First-principles data

24R-SiC (-1.5% isotropic strain within the (0001) plane) was studied in Vashishta (force field), where its energy relative to the unstrained cell equals 6.872 meV/atom and its mean in-plane stress, positive in tension equals -7.307 GPa.
A sheet of MoSe2 (+3% biaxial strain in its plane) was studied in MACE-MPA-0 (machine-learned potential), where its energy relative to the unstrained cell equals 19.10 meV/atom and its mean in-plane stress, positive in tension equals 3.067 N/m.
Within PET-OMAD-S (machine-learned potential), NbZrHf2O8 [P-4m2] (+1% (110) biaxial strain, out-of-plane dimension fixed) is found to have an energy relative to the unstrained cell of 3.146 meV/atom and a mean in-plane stress, positive in tension of 4.515 GPa.
Within PET-OMAD-S (machine-learned potential), ReTiNb2 [P2/m] (+1.2% isotropic strain within the (001) plane) is found to have an energy relative to the unstrained cell of 3.642 meV/atom and a mean in-plane stress, positive in tension of 2.958 GPa.
Within PBE+D3(BJ), PtS2 [P-3m1] (+3% strain along the [1-100] axis, no transverse cell relaxation) is found to have an energy relative to the unstrained cell of 10.60 meV/atom and a uniaxial stress, positive in tension of 6.520 GPa.
A freestanding sheet of Ga4Te2SeS (uniaxial ε = +1% along the shortest lattice translation) was studied in PBEsol, where its energy relative to the unstrained cell equals 0.549 meV/atom and its uniaxial stress, positive in tension equals 0.638 N/m.
Within MACE-MPA-0 (machine-learned potential), NiFeSi2O6 [R-3] (+1% isotropic strain within the (0001) plane) is found to have an energy relative to the unstrained cell of 1.850 meV/atom and a mean in-plane stress, positive in tension of 2.628 GPa.
Within PBEsol, 2H-AlP (under +3.38% shear between [11-20] and [0001]) is found to have an energy relative to the unstrained cell of 2.614 meV/atom and a shear stress of 1.210 GPa.
Within PBE, In3AlO6 [R3] (-2.4% isotropic strain within the (11-20) plane) is found to have an energy relative to the unstrained cell of 12.40 meV/atom and a mean in-plane stress, positive in tension of -6.851 GPa.
Within GFN1-xTB (tight binding), α-Si3N4 [P31c] (+2.4% (0001) biaxial strain, out-of-plane dimension fixed) is found to have an energy relative to the unstrained cell of 17.21 meV/atom and a mean in-plane stress, positive in tension of 9.669 GPa.
Within PBE, a freestanding sheet of ZrS2 (uniaxial ε = -0.75% along the shortest lattice translation) is found to have an energy relative to the unstrained cell of 0.553 meV/atom and a uniaxial stress, positive in tension of -0.555 N/m.
InAlPSb [R3m] (-1% uniaxial strain along [11-20]) was studied in PBE, where its energy relative to the unstrained cell equals 0.703 meV/atom and its uniaxial stress, positive in tension equals -0.799 GPa.
rock-salt BaSe (-0.75% isotropic strain within the (001) plane) was studied in PBE, where its energy relative to the unstrained cell equals 1.419 meV/atom and its mean in-plane stress, positive in tension equals -0.705 GPa.
GaIn2ScN4 [Cmmm] (+2.4% (001) biaxial strain, out-of-plane dimension fixed) was studied in PBE, where its energy relative to the unstrained cell equals 14.20 meV/atom and its mean in-plane stress, positive in tension equals 7.478 GPa.
Within PET-MAD-S 1.6+D3(BJ) (machine-learned potential), S [P3_221] (-1.5% [1-100] uniaxial strain) is found to have an energy relative to the unstrained cell of -0.013 meV/atom and a uniaxial stress, positive in tension of -0.051 GPa.
Within PBEsol, Al2InScO6 [R3] (-1% isotropic strain within the (10-10) plane) is found to have an energy relative to the unstrained cell of 2.196 meV/atom and a mean in-plane stress, positive in tension of -3.206 GPa.